Calculations on a Ge-on-As substitution (GeAs) in LaAs$_2$ (lanthanum diarsenide) (P2$_1$/c, no. 14) (on the 4e position, fractional coordinates 0.28, 0.62, 0.45) with r2SCAN+rVV10 with HSE06 band edges yield a (0/1-) CTL above the VBM of 0.14 eV and a (0/1-) CTL below the CBM of 0.26 eV.